First-principles data

compound	space group	method	computed band gap [eV]
SbB3O6	C2	DD-r2SCANH with spin-orbit coupling	6.75
Yb₃Fe₅O₁₂	Ia-3d	HSE	3.22
Zn₂GeTe₄	I-42m	r²SCAN	0.81
HfTa₂N	P4/nmm	LDA	0.00